DFT results

r²SCAN+SOC gives TaMo10 [C2/m] a density of electronic states g(E) within roughly 0.4 eV on either side of the Fermi level of 0.543 states/eV per atom. BEEF-vdW predicts that Hf$_4$TaNbSe$_6$Te$_6$ [P1, no. 1] has a density of electronic states g(E) within roughly 0.4 eV on either side of the Fermi level of 0.427 states/eV per atom.